Relaxed structures from a DFT study of interstitial H near the interface of amorphous SiO2 on β-Ga2O3(-201)

They can include metastable forms and reference structures, such as a clean host or a free molecule. Learned potentials proposed many of the starting structures, and made any amorphous part.

A periodic cell (Ga60HO156Si33, charge -1), relaxed in r2SCAN:
250
Lattice="10.5862 0 0 0.3246 10.5813 0 0 0 27.0751" pbc="T T T"
Ga 4.132 6.794 0.239
Ga 8.011 0.61 0.413
Ga 10.281 2.882 0.651
Ga 1.77 4.774 0.735
O 3.537 5.14 0.745
O 9.801 1.11 0.814
O 8.109 9.371 0.8
O 5.83 7.184 0.871
O 8.99 6.522 1.02
O 1.433 3.039 1.122
O 2.003 0.433 1.183
O 10.757 8.88 1.219
O 3.039 7.922 1.332
Ga 6.464 8.828 1.28
O 4.161 2.403 1.412
O 6.323 4.493 1.407
O 6.97 1.636 1.479
O 5.236 10.121 1.49
O 9.092 3.858 1.578
O 0.857 5.992 1.737
Ga 4.576 4.097 2.156
Ga 0.183 0.051 2.318
Ga 7.461 3.273 2.331
Ga 6.591 6.106 2.313
Ga 9.08 8.469 2.253
Ga 3.753 9.375 2.29
Ga 5.309 1.259 2.411
Ga 2.522 2.099 2.396
Ga 9.686 5.454 2.537
Ga 1.478 7.57 2.469
O 7.275 7.986 2.917
O 9.401 10.139 3.139
O 2.94 3.813 3.261
H 2.952 10.045 3.326
O 0.833 1.504 3.354
O 7.93 5.251 3.445
O 5.097 5.624 3.359
O 9.926 7.202 3.432
O 5.863 2.933 3.465
O 1.143 9.141 3.471
O 3.736 1.234 3.601
O 4.752 8.356 3.629
O 6.34 0.1 3.709
O 8.557 2.318 3.706
O 10.708 4.388 3.768
O 2.343 6.593 3.844
Ga 8.011 0.649 4.163
Ga 10.271 2.67 4.217
Ga 1.838 4.861 4.219
Ga 4.101 6.8 4.293
Ga 6.308 8.995 4.279
Ga 1.524 9.384 5.244
Ga 3.455 0.948 5.346
Ga 5.601 3.061 5.261
Ga 7.785 5.191 5.289
Ga 9.942 7.3 5.28
O 3.232 9.82 5.81
O 7.276 3.546 5.922
O 9.454 5.641 5.934
O 1.005 7.743 5.945
O 5.125 1.431 5.992
O 6.595 6.399 6.022
O 8.73 8.501 5.996
O 0.073 0.023 6.067
O 7.909 0.713 6.069
O 2.272 2.126 6.14
O 10.112 2.805 6.099
O 4.444 4.247 6.08
O 1.69 4.904 6.105
O 3.868 7.011 6.128
O 6.038 9.15 6.103
Ga 9.406 10.027 7.036
Ga 6.129 0.347 7.149
Ga 0.711 1.548 7.107
Ga 8.318 2.445 7.085
Ga 2.908 3.658 7.124
Ga 10.521 4.529 7.113
Ga 5.069 5.773 7.107
Ga 2.09 6.645 7.097
Ga 7.211 7.906 7.108
Ga 4.247 8.79 7.1
O 9.516 1.211 8.105
O 3.287 5.398 8.131
O 5.463 7.534 8.102
O 2.705 8.189 8.123
O 7.635 9.663 8.099
O 4.869 10.33 8.138
O 6.824 1.85 8.245
O 1.114 3.31 8.182
O 8.97 3.927 8.208
O 0.555 6.047 8.175
O 6.101 4.714 8.346
O 8.249 6.811 8.319
O 10.404 8.951 8.289
O 1.714 0.48 8.357
O 3.928 2.615 8.416
Ga 9.952 7.262 8.827
Ga 7.788 5.133 8.911
Ga 1.524 9.377 8.856
Ga 3.397 0.933 8.979
Ga 5.618 3.045 8.976
Ga 9.338 1.357 9.928
Ga 0.951 3.43 10.04
Ga 3.128 5.525 9.974
Ga 5.267 7.681 9.95
Ga 7.425 9.832 9.953
O 6.984 8.109 10.433
O 9.138 10.273 10.444
O 4.815 5.983 10.489
O 0.399 1.783 10.612
O 2.623 3.89 10.642
O 9.819 7.31 10.691
O 4.187 8.926 10.693
O 1.32 9.427 10.7
O 5.971 0.371 10.835
O 3.152 1.149 10.801
O 5.608 3.24 10.842
O 7.658 5.202 10.795
O 2.031 6.773 10.769
O 10.357 4.577 10.949
O 8.31 2.301 11.277
Ga 7.985 7.042 11.604
Ga 10.222 9.178 11.602
Ga 0.496 6.185 11.687
Ga 2.693 8.376 11.74
Ga 5.744 4.932 11.798
Ga 1.49 0.701 11.903
Ga 6.419 1.847 11.986
Ga 3.552 2.8 12.008
Ga 8.771 4.143 11.997
Ga 4.663 10.458 11.96
O 8.661 8.645 12.484
O 6.378 6.475 12.646
O 10.388 0.163 12.661
O 2.939 10.006 12.701
O 4.762 1.591 12.807
O 4.211 4.419 12.85
O 0.7 7.861 12.828
Ga 9.129 1.41 12.907
O 1.938 2.307 12.942
O 1.416 5.166 13.025
O 8.971 5.953 12.957
O 3.651 7.293 13.004
O 6.981 3.698 13.177
O 5.698 9.386 13.196
O 7.485 0.755 13.356
O 9.685 3.102 13.363
Ga 7.481 9.521 13.536
Ga 3.1 5.686 13.569
Ga 0.846 3.539 13.733
Ga 5.385 7.644 13.71
Si 8.406 6.588 14.422
Si 0.554 7.891 14.457
O 7.379 7.863 14.542
Si 6.984 3.882 14.827
O 0.865 9.391 14.936
O 9.774 7.234 15.05
O 1.664 6.879 15.064
O 7.789 5.269 15.175
O 4.816 7.254 15.395
O 7.654 2.568 15.524
O 5.494 3.978 15.501
O 0.739 4.196 15.451
O 9.233 0.385 15.616
O 3.138 5.163 15.642
Si 1.502 5.508 15.94
Si 0.472 10.451 16.078
O 1.117 1.168 16.27
Si 8.086 1.275 16.378
O 3.223 2.789 16.41
Si 4.166 4.097 16.391
Si 4.828 8.055 16.749
O 3.883 9.4 16.831
O 6.823 0.377 16.873
O 6.351 8.506 17.149
Si 2.084 2.028 17.273
O 0.948 5.955 17.368
O 0.514 9.569 17.422
O 8.883 1.718 17.706
O 4.458 4.578 17.919
O 4.214 7.157 17.973
Si 6.724 9.826 17.99
O 8.091 4.159 18.146
O 2.961 1.072 18.213
O 1.259 2.989 18.295
Si 3.783 10.136 18.285
Si 10.736 6.299 18.733
O 9.115 6.458 18.653
Si 8.423 2.744 18.846
Si 4.846 5.92 18.779
O 6.449 6.138 18.754
O 5.338 10.176 18.817
Si 0.985 9.227 18.93
O 7.976 9.566 18.996
Si 7.879 5.487 19.054
O 2.575 9.444 19.144
O 0.72 7.683 19.29
O 7.041 2.238 19.537
Si 0.591 3.475 19.703
O 0.489 5.086 19.727
O 9.688 2.85 19.843
O 10.543 10.133 19.812
Si 8.993 9.836 20.242
O 4.292 5.914 20.297
O 7.872 5.009 20.599
Si 6.932 1.595 21.035
O 1.403 3.093 21.019
O 8.107 0.506 21.072
O 5.49 0.912 21.279
O 9.082 8.597 21.279
O 3.314 10.331 21.695
Si 4.382 5.631 21.909
Si 7.289 4.396 21.99
O 3.543 2.353 22.136
O 7.322 2.778 22.058
O 5.723 4.758 22.141
Si 4.127 0.865 22.154
Si 2.326 3.382 22.312
O 3.016 4.846 22.314
O 0.868 8.852 22.496
Si 9.808 8.714 22.739
Si 2.145 9.842 22.785
O 4.525 6.936 22.859
O 8.265 4.973 23.125
O 1.162 0.66 23.211
O 9.339 7.386 23.536
O 9.233 10.056 23.458
O 4.52 0.576 23.691
O 1.444 3.149 23.672
O 3.03 9.26 23.999
Si 8.284 6.269 24.098
O 6.754 6.726 24.19
Si 0.894 1.767 24.342
Si 5.232 7.238 24.328
O 5.496 8.821 24.615
Si 4.368 9.952 24.647
O 9.902 1.639 24.683
Si 8.989 0.271 24.875
O 4.306 6.681 25.507
O 8.732 5.818 25.56
O 7.691 0.739 25.678
O 1.657 1.451 25.737
O 9.975 9.7 25.814
O 4.055 10.521 26.123
O 0.248 7.232 26.267
O 1.82 9.393 26.328
Si 2.22 0.224 26.666
O 0.142 4.648 26.708
Si 9.804 6.042 26.736
Si 0.383 8.785 26.659

A periodic cell (Ga60HO156Si33, charge -1), relaxed in r2SCAN:
250
Lattice="10.5862 0 0 0.3246 10.5813 0 0 0 27.0751" pbc="T T T"
O 2.482 6.809 0.124
Ga 8.009 0.601 0.405
Ga 1.815 4.977 0.523
Ga 10.294 2.979 0.679
O 3.685 4.787 0.78
O 9.779 1.17 0.867
O 5.651 7.142 0.893
O 7.988 9.386 0.889
O 1.468 3.181 1.004
O 8.886 6.568 1.067
O 2.035 0.445 1.219
Ga 6.279 8.802 1.279
O 10.822 8.837 1.284
O 6.964 1.644 1.463
O 4.138 2.312 1.522
O 6.321 4.478 1.479
H 3.026 8.478 1.648
O 5.077 10.102 1.583
O 9.09 3.881 1.656
O 0.772 5.894 1.785
Ga 1.81 7.415 1.893
Ga 4.584 4.034 2.249
Ga 9.019 8.449 2.248
Ga 0.155 0.129 2.333
Ga 2.438 2.213 2.344
Ga 6.536 6.115 2.343
Ga 5.336 1.192 2.369
Ga 7.46 3.263 2.36
Ga 9.652 5.51 2.582
Ga 3.453 9.782 2.622
O 7.096 7.993 2.935
O 9.483 10.079 3.23
O 0.754 1.681 3.253
O 2.957 3.732 3.418
O 5.073 5.681 3.44
O 1.669 9.567 3.409
O 3.476 0.847 3.532
O 5.784 2.887 3.492
O 7.887 5.266 3.48
O 9.798 7.264 3.472
O 2.351 6.652 3.606
O 6.348 0.116 3.693
O 8.51 2.304 3.733
O 4.487 8.594 3.746
O 10.65 4.476 3.857
Ga 1.808 4.948 4.132
Ga 8.028 0.615 4.191
Ga 10.21 2.755 4.225
Ga 4.031 6.9 4.265
Ga 6.177 9.044 4.262
Ga 1.506 9.467 5.236
Ga 5.584 3.105 5.288
Ga 7.748 5.248 5.31
Ga 9.897 7.348 5.287
Ga 3.388 0.979 5.358
O 1.005 7.795 5.839
O 5.072 1.447 5.932
O 7.255 3.589 5.93
O 3.178 9.886 5.91
O 9.406 5.704 5.978
O 6.562 6.449 6.048
O 8.708 8.548 6.037
O 0.022 0.076 6.056
O 7.867 0.741 6.082
O 2.227 2.179 6.12
O 10.071 2.847 6.111
O 4.432 4.281 6.105
O 1.678 4.986 6.059
O 3.821 7.054 6.109
O 6 9.189 6.101
Ga 6.086 0.384 7.139
Ga 0.675 1.594 7.106
Ga 8.286 2.488 7.098
Ga 2.87 3.719 7.098
Ga 10.494 4.581 7.098
Ga 5.034 5.82 7.105
Ga 2.058 6.698 7.066
Ga 7.183 7.952 7.116
Ga 4.215 8.831 7.122
Ga 9.371 10.069 7.06
O 9.48 1.248 8.116
O 3.256 5.445 8.123
O 0.531 6.106 8.147
O 5.423 7.578 8.108
O 2.667 8.218 8.128
O 7.595 9.705 8.113
O 6.767 1.897 8.216
O 1.089 3.363 8.166
O 8.946 3.967 8.217
O 4.846 10.378 8.151
O 8.214 6.858 8.345
O 10.391 8.985 8.284
O 1.675 0.529 8.364
O 3.89 2.657 8.398
O 6.071 4.761 8.355
Ga 9.924 7.3 8.83
Ga 7.761 5.17 8.916
Ga 1.502 9.418 8.865
Ga 3.364 0.981 8.978
Ga 5.576 3.093 8.971
Ga 9.327 1.377 9.943
Ga 0.934 3.46 10.033
Ga 3.104 5.558 9.964
Ga 5.249 7.709 9.959
Ga 7.406 9.856 9.967
O 9.127 10.288 10.446
O 4.79 6.012 10.492
O 6.962 8.134 10.45
O 0.39 1.812 10.611
O 2.607 3.92 10.635
O 9.807 7.336 10.696
O 4.171 8.952 10.706
O 1.306 9.456 10.71
O 3.139 1.178 10.803
O 5.585 3.264 10.843
O 7.638 5.223 10.803
O 2.016 6.799 10.781
O 5.963 0.394 10.858
O 10.341 4.603 10.949
O 8.297 2.317 11.284
Ga 7.97 7.062 11.613
Ga 10.21 9.198 11.613
Ga 0.482 6.206 11.695
Ga 5.723 4.959 11.79
Ga 2.68 8.398 11.755
Ga 1.479 0.724 11.906
Ga 6.407 1.875 12.002
Ga 3.541 2.823 12.003
Ga 8.758 4.159 11.999
Ga 4.655 10.479 11.972
O 8.65 8.663 12.492
O 10.378 0.184 12.669
O 6.363 6.488 12.653
O 2.928 10.031 12.709
O 4.747 1.615 12.814
O 4.199 4.439 12.849
O 0.693 7.871 12.844
Ga 9.117 1.428 12.923
O 1.929 2.327 12.941
O 1.404 5.183 13.032
O 8.961 5.969 12.959
O 3.636 7.316 13.028
O 6.989 3.689 13.186
O 5.687 9.4 13.215
O 7.476 0.77 13.374
O 9.679 3.121 13.366
Ga 7.471 9.536 13.549
Ga 3.088 5.701 13.576
Ga 0.839 3.554 13.738
Ga 5.377 7.655 13.726
Si 8.402 6.593 14.431
Si 0.553 7.885 14.475
O 7.376 7.868 14.548
Si 7.003 3.872 14.835
O 0.874 9.382 14.955
O 1.657 6.869 15.091
O 9.77 7.235 15.062
O 7.796 5.266 15.18
O 4.836 7.239 15.416
O 5.505 3.965 15.485
O 0.745 4.19 15.463
O 9.249 0.375 15.639
O 7.678 2.57 15.558
O 3.148 5.157 15.655
Si 1.513 5.494 15.965
Si 0.485 10.434 16.105
O 1.142 1.14 16.294
Si 8.118 1.276 16.414
O 3.243 2.772 16.388
Si 4.183 4.081 16.38
Si 4.865 8.031 16.776
O 6.857 0.382 16.925
O 3.905 9.364 16.865
O 6.387 8.498 17.161
Si 2.127 2.005 17.273
O 0.979 5.916 17.408
O 0.527 9.544 17.447
O 8.952 1.704 17.727
O 4.503 4.542 17.907
O 4.28 7.122 18.006
Si 6.751 9.811 18.019
O 3.026 1.063 18.205
O 8.192 4.131 18.213
O 1.321 2.972 18.302
Si 3.812 10.12 18.309
O 9.182 6.425 18.749
Si 4.901 5.866 18.79
O 6.507 6.076 18.794
Si 0.217 6.256 18.797
O 5.364 10.145 18.848
Si 8.527 2.71 18.896
Si 1.004 9.206 18.956
O 7.993 9.537 19.033
Si 7.943 5.448 19.124
O 2.59 9.46 19.169
O 0.788 7.654 19.322
O 7.143 2.199 19.579
Si 0.703 3.426 19.742
O 0.589 5.041 19.787
O 10.547 10.097 19.839
O 9.797 2.798 19.894
O 4.325 5.817 20.298
Si 9.005 9.787 20.284
O 7.929 4.969 20.668
O 1.583 2.988 21.006
O 8.105 0.43 21.149
Si 6.973 1.564 21.071
O 5.49 0.96 21.267
O 9.108 8.536 21.305
O 3.344 10.316 21.717
Si 4.415 5.563 21.912
Si 7.333 4.346 22.049
O 7.372 2.729 22.107
Si 4.205 0.767 22.235
O 5.765 4.712 22.179
O 3.075 4.755 22.341
Si 2.383 3.295 22.386
O 0.92 8.835 22.431
O 3.581 2.227 22.471
Si 9.888 8.634 22.737
O 4.542 6.902 22.822
Si 2.168 9.826 22.784
O 1.169 0.626 23.243
O 8.287 4.898 23.214
O 9.568 7.241 23.491
O 9.284 9.912 23.544
O 4.749 0.206 23.649
O 1.39 3.131 23.679
O 6.941 7.023 23.78
Si 8.352 6.297 24.032
O 3.002 9.207 24.011
Si 5.386 7.054 24.242
Si 0.852 1.744 24.352
O 9.849 1.622 24.625
Si 4.358 9.791 24.705
Si 8.977 0.247 24.892
O 5.275 8.512 24.972
O 4.887 5.98 25.305
O 8.506 5.957 25.589
O 7.654 0.698 25.668
O 1.574 1.431 25.775
O 10.003 9.834 25.966
O 3.715 0 26.078
O 10.601 7.315 26.239
O 1.839 9.379 26.392
Si 2.221 0.229 26.677
O 10.567 4.716 26.661
Si 9.637 6.092 26.738
Si 0.378 8.798 26.701
Ga 4.288 6.29 26.997

A periodic cell (Ga60HO156Si33, charge -1), relaxed in r2SCAN:
250
Lattice="10.5862 0 0 0.3246 10.5813 0 0 0 27.0751" pbc="T T T"
Ga 7.828 0.782 0.115
Ga 4.151 6.869 0.321
Ga 10.17 3.096 0.47
Ga 1.762 4.795 0.739
O 3.519 5.214 0.857
O 5.874 7.254 0.901
O 8.111 9.582 0.932
O 1.337 3.059 1.105
O 8.951 6.592 1.067
O 2.235 0.399 1.198
H 10.184 0.779 1.298
O 10.777 8.767 1.324
Ga 6.462 8.924 1.298
O 6.899 1.696 1.399
O 3.093 8.028 1.42
O 4.122 2.47 1.485
O 6.325 4.546 1.476
O 5.196 10.169 1.514
O 9.135 3.945 1.709
O 0.855 6.009 1.74
Ga 4.581 4.16 2.235
Ga 7.478 3.27 2.268
Ga 6.625 6.179 2.338
Ga 9.069 8.566 2.305
Ga 5.309 1.28 2.356
Ga 2.462 2.154 2.37
Ga 1.49 7.61 2.41
Ga 3.573 9.679 2.369
Ga 0.173 0.141 2.559
Ga 9.707 5.542 2.583
O 7.229 8.088 2.976
O 2.974 3.763 3.379
O 5.091 5.767 3.38
O 1.731 9.393 3.361
O 3.545 0.814 3.454
O 0.922 1.6 3.53
O 5.809 2.945 3.47
O 7.959 5.422 3.502
O 10.038 7.326 3.454
O 9.557 10.01 3.5
O 6.371 0.184 3.68
O 8.573 2.292 3.655
O 4.542 8.629 3.7
O 10.717 4.483 3.832
O 2.318 6.632 3.825
Ga 8.041 0.648 4.218
Ga 10.252 2.768 4.218
Ga 1.863 4.898 4.245
Ga 4.054 6.955 4.259
Ga 6.21 9.114 4.258
Ga 3.429 0.993 5.289
Ga 5.625 3.121 5.276
Ga 7.794 5.272 5.322
Ga 9.946 7.366 5.303
Ga 1.568 9.459 5.262
O 5.106 1.461 5.909
O 7.309 3.594 5.896
O 1.034 7.82 5.903
O 3.236 9.901 5.877
O 9.466 5.71 5.966
O 0.081 0.07 6.066
O 7.9 0.762 6.099
O 2.296 2.183 6.128
O 10.105 2.857 6.11
O 4.467 4.297 6.096
O 1.711 4.963 6.126
O 6.599 6.456 6.061
O 3.871 7.08 6.118
O 8.746 8.543 6.054
O 6.038 9.209 6.097
Ga 6.116 0.405 7.139
Ga 0.725 1.601 7.095
Ga 8.326 2.5 7.101
Ga 2.925 3.711 7.127
Ga 10.531 4.583 7.125
Ga 5.072 5.834 7.108
Ga 2.105 6.707 7.097
Ga 7.216 7.965 7.124
Ga 4.258 8.847 7.124
Ga 9.411 10.076 7.063
O 9.518 1.252 8.115
O 3.304 5.455 8.136
O 5.463 7.592 8.116
O 2.709 8.241 8.132
O 7.626 9.717 8.114
O 4.881 10.392 8.146
O 6.8 1.915 8.213
O 1.123 3.352 8.18
O 8.976 3.98 8.215
O 0.569 6.113 8.167
O 8.252 6.863 8.345
O 10.42 8.997 8.301
O 1.714 0.535 8.362
O 3.935 2.663 8.413
O 6.109 4.765 8.35
Ga 9.957 7.31 8.839
Ga 7.793 5.182 8.924
Ga 1.534 9.43 8.873
Ga 3.399 0.985 8.984
Ga 5.617 3.104 8.986
Ga 9.355 1.372 9.943
Ga 0.966 3.449 10.045
Ga 3.143 5.554 9.981
Ga 5.283 7.705 9.969
Ga 7.433 9.856 9.969
O 4.829 6.006 10.501
O 6.997 8.133 10.454
O 9.152 10.287 10.454
O 0.416 1.804 10.618
O 2.639 3.914 10.639
O 9.835 7.333 10.703
O 4.202 8.948 10.71
O 1.335 9.455 10.717
O 3.166 1.173 10.807
O 7.668 5.223 10.806
O 2.047 6.799 10.778
O 5.984 0.395 10.853
O 5.611 3.266 10.852
O 10.37 4.597 10.948
O 8.32 2.316 11.28
Ga 7.998 7.059 11.621
Ga 10.236 9.192 11.62
Ga 0.515 6.199 11.693
Ga 5.748 4.952 11.816
Ga 2.711 8.393 11.76
Ga 1.505 0.715 11.91
Ga 6.431 1.871 12.004
Ga 3.565 2.821 12.015
Ga 8.784 4.156 11.997
Ga 4.681 10.475 11.977
O 8.679 8.657 12.503
O 10.404 0.178 12.674
O 6.39 6.489 12.658
O 2.956 10.025 12.714
O 4.771 1.61 12.819
O 0.715 7.859 12.841
Ga 9.138 1.419 12.923
O 1.952 2.318 12.94
O 4.215 4.44 12.864
O 1.432 5.171 13.025
O 8.978 5.957 12.965
O 3.661 7.31 13.031
O 6.984 3.692 13.186
O 5.711 9.393 13.221
O 7.495 0.76 13.36
O 9.694 3.114 13.361
Ga 3.105 5.704 13.603
Ga 7.495 9.526 13.556
Ga 0.857 3.544 13.728
Ga 5.399 7.649 13.736
Si 8.415 6.577 14.438
Si 0.568 7.867 14.471
O 7.397 7.86 14.556
Si 6.992 3.865 14.84
O 0.888 9.363 14.949
O 1.676 6.846 15.075
O 9.788 7.214 15.064
O 7.801 5.251 15.183
O 0.752 4.169 15.449
O 4.857 7.194 15.416
O 7.65 2.539 15.528
O 5.504 3.967 15.514
O 9.247 0.363 15.59
O 3.147 5.143 15.683
Si 1.508 5.476 15.959
Si 0.48 10.431 16.078
O 1.137 1.138 16.252
Si 8.103 1.242 16.373
O 3.247 2.758 16.411
Si 4.182 4.071 16.416
Si 4.869 7.989 16.777
O 3.914 9.328 16.829
O 6.866 0.319 16.891
O 6.39 8.444 17.178
Si 2.106 1.986 17.262
O 0.923 5.908 17.374
O 0.498 9.565 17.433
O 8.928 1.697 17.677
O 4.484 4.529 17.948
O 4.253 7.099 18.007
Si 6.757 9.772 18.016
O 2.982 1.017 18.189
O 8.011 4.069 18.227
O 1.276 2.942 18.279
Si 3.8 10.081 18.273
O 9.114 6.343 18.724
Si 4.851 5.861 18.84
Si 10.739 6.232 18.762
O 5.353 10.125 18.809
Si 8.436 2.65 18.866
O 6.454 6.081 18.886
Si 0.987 9.184 18.929
O 7.994 9.511 19.042
O 2.581 9.395 19.12
Si 7.873 5.392 19.157
O 0.717 7.636 19.27
O 7.109 2.024 19.558
Si 0.615 3.41 19.696
O 0.543 5.024 19.744
O 9.71 2.792 19.841
O 10.559 10.068 19.846
O 4.253 5.833 20.341
Si 9.025 9.714 20.297
O 7.904 4.896 20.697
O 1.419 2.978 20.994
Si 6.955 1.417 21.067
O 8.131 0.331 21.202
O 5.512 0.726 21.256
O 9.158 8.417 21.255
O 3.384 10.089 21.683
Si 4.365 5.504 21.949
Si 4.143 0.683 22.117
O 3.538 2.163 22.055
O 7.279 2.623 22.073
Si 7.271 4.237 22.05
O 5.711 4.635 22.149
Si 2.342 3.206 22.296
O 3.029 4.67 22.345
O 0.956 8.606 22.473
Si 9.897 8.428 22.718
Si 2.212 9.618 22.778
O 4.483 6.789 22.928
O 1.27 0.454 23.185
O 8.209 4.722 23.256
O 9.422 7.052 23.43
O 1.454 2.948 23.641
O 9.323 9.666 23.559
O 4.53 0.448 23.661
O 3.074 9.082 24.032
Si 8.275 6.1 24.102
O 6.767 6.641 24.102
O 9.829 1.428 24.319
Si 0.844 1.564 24.266
Si 5.249 7.132 24.361
O 5.533 8.714 24.64
Si 4.4 9.837 24.635
Si 8.944 0.129 24.808
O 7.481 0.412 25.398
O 8.634 5.809 25.633
O 4.372 6.606 25.597
O 1.524 1.298 25.734
O 10.012 9.891 26.021
O 4.068 10.476 26.077
O 10.695 7.331 26.223
O 1.844 9.305 26.425
Si 2.248 0.154 26.656
O 10.725 4.78 26.694
O 9.181 1.9 26.782
Si 9.735 6.128 26.758
Si 0.354 8.829 26.752
